{"formula": "Si diffusion along the coincidence interface of Mo(110) with Ta-terminated WC-type TaN(0001)", "case": "matched at 15:14 surface cells, rotated by 0.4°, TaN strained by 1.4% and -0.7%", "xc": "r2SCAN", "remark": "this method missed its lab check; an idealized interface; may depend on the cell's width", "minimum activation energy over directions, referenced to bulk diffusion [eV]": -0.07, "minimum Qgb plus segregation energy, relative to lattice diffusion [eV]": -0.46}
{"formula": "grain-boundary diffusion of Ge along the (10-12)[1-210] symmetric tilt boundary of hcp Ru", "xc": "r2SCAN", "remark": "this method missed its lab check; may depend on the cell's width", "minimum activation energy over directions, referenced to bulk diffusion [eV]": -1.05, "minimum Qgb plus segregation energy, relative to lattice diffusion [eV]": -1.87}
{"formula": "F diffusion along the coincidence interface of Ir(111) with Ti-terminated TiN(111)", "case": "matched at 16:13 surface cells, rotated by 13.9°, TiN strained by 0.8% and 0.8%", "xc": "PBEsol", "remark": "the same calculation in r2SCAN missed its lab check; an idealized interface; metastable, as the host can rebuild around the defect", "minimum activation energy over directions, referenced to bulk diffusion [eV]": -1.17, "minimum Qgb plus segregation energy, relative to lattice diffusion [eV]": -4.13}
{"formula": "Si self-diffusion along the Σ7 (321)[-111] symmetric tilt grain boundary in diamond-cubic Si", "case": "charge state q = 0", "xc": "r2SCAN", "remark": "not checked against measurements; not relaxed in its magnetic state", "minimum activation energy over directions, referenced to bulk diffusion [eV]": -1.15}